Computed values

Compound	Symmetry	Method	Remark	Formation energy from the elements [eV/atom]
TiSiP	No. 129	hybrid DFT (HSE06)	-	-0.72
NbTiHfCo6Si6	No. 42	r²SCAN+rVV10	doubtful: it includes the strain energy of another functional's geometry	-0.60
Sr2NCl	No. 227	hybrid DFT (HSE06)	-	-1.44
intermetallic La3RhIn3Sn2	No. 189	PET-MAD-S 1.6 (machine-learned potential)	-	-0.82
intermetallic Ta3PdIr2	No. 123	optB88-vdW	doubtful: it includes the strain energy of another functional's geometry	-0.51
CsCrSe2	R-3m	DFT (LDA)	-	-0.82
barium gold nitride Ba2AuN	No. 63	hybrid DFT (HSE06)	doubtful: it includes the strain energy of another functional's geometry	-0.53
calcium platinum germanide CaPtGe2	No. 166	DFT (PBEsol)	-	-0.70
manganese iron silicide MnFe2Si	No. 131	PET-OMat-S (machine-learned potential)	-	-0.27
C2N4O4Te3	C2/c	MACE-MPA-0 (machine-learned potential)	doubtful: it includes the strain energy of another functional's geometry	0.29
lithium tin phosphide Li2SnP2	No. 164	MS-B86bl	doubtful: it includes the strain energy of another functional's geometry	-0.29
cesium sodium zirconium selenide Cs2Na2ZrSe4	No. 21	hybrid DFT (HSE06)	-	-1.41